First-principles data

Task: estimate the rVV10 result for ordered W0.25Mo0.75O3 (space group Pm, monoclinic).
Answer: electron effective mass m* 0.96 m_e

Task: estimate the SevenNet-l3i5 (machine-learned potential) result for ordered GeZr0.5Hf0.5O3 (space group P4/mmm, tetragonal).
Answer: lowest ω_opt(Γ) (< 0 if imaginary) -287.6 cm-1

Task: estimate the PBEsol result for ordered Ge0.25Si0.75O2 (space group C2, monoclinic) (-2.25% (001) biaxial strain).
Answer: volume 14.1 A^3/atom

Task: estimate the PBE result for ordered BaZr0.5Ti0.5O3 (space group P4/mmm, tetragonal) (uniaxial strain ε = +1% along [001]).
Answer: calculated smallest direct gap 2.280 eV